Calculated properties

* amorphous Si3N4 with 4.3 NH2 and 4.3 NH per nm², MoO2Cl2 adsorbed on a full inhibitor layer of pivalic acid (bound by tBuCOOH + NH2* → C5H9O2* + NH3; 3.4 per nm²), less one molecule per cell,, 1.16 nm² cell: HSE06-D3(BJ)//r²SCAN+rVV10 (remark: not checked against measurements; one patch of a glass that a learned potential made; the slab has a lower form) molecular adsorption energy (negative if bound) -1.16 eV
* gaseous AlMe(OH)2, name: dihydroxo(methyl)aluminium: ωB97M-V//ωB97X-D3(BJ) change in the cation's energy on relaxing from the neutral's geometry -1.08 eV
* aqueous reaction in which water, with the aid of NH3, breaks the Si-Br bond on post-halogen-etch silicon (modeled as the cluster Si(SiH3)3-Br), direct mechanism with no adduct intermediate, 3 additional explicit waters, etchant concentration 1 mol/L: ωB97M-V/SMD//B3LYP-D4 (remark: this method missed its lab check; no saddle was found, so a constrained structure stands in for it) electronic energy of the transition state relative to the separated reactants (Si-O forms, Si-Br breaks and H transfer) -28.4 kJ/mol
* gas-phase reaction MgCp2 → MgCp + Cp: a collision-limit estimate on PBE0-D3(BJ) (remark: not checked against measurements) log10 of an upper bound on the high-pressure rate constant in s⁻¹ (200 °C) -16.4, log10 of an upper bound on the high-pressure rate constant in s⁻¹ (300 °C) -10.1, log10 of an upper bound on the high-pressure rate constant in s⁻¹ (400 °C) -5.7
* ZnCl* + H* → Zn* + HCl* on the W(110) surface: r²SCAN+rVV10//rev-vdW-DF2 (remark: this method puts whole depositions too far uphill) reaction energy (each species adsorbed separately) 2.05 eV
* benzene adsorbed on bare monoclinic ZrO2(-111), molecular adsorption, coverage 0.75 nm⁻²: r²SCAN+rVV10 shortest bond from adsorbate C to surface Zr 3.03 Å
* Ga-substituted wurtzite Al0.75Sc0.25N (8.33% cation-site substitution), (0001) thin film, +3% epitaxial strain, one Al32Sc12Ga4N48 SQS supercell, lowest unconstrained path found for ferroelectric switching of 48 f.u.: PBEsol (remark: not checked against measurements) switching barrier 51.2 meV per formula unit
* the reaction 3 Rh(C2H4)2Cp(g) + 8 SiH2I2(g) → Rh3Si4(s) + 3 CpH(g) + 4 SiI4(g) + 6 C2H4(g) + 13/2 H2(g): r²SCAN+rVV10//rev-vdW-DF2 (remark: this method missed its lab check, putting depositions too far uphill) electronic reaction energy -4.24 eV, reaction free energy with each gas at 1 bar (200 °C) -9.31 eV, reaction free energy with each gas at 1 bar (300 °C) -10.30 eV, reaction free energy with each gas at 1 bar (400 °C) -11.27 eV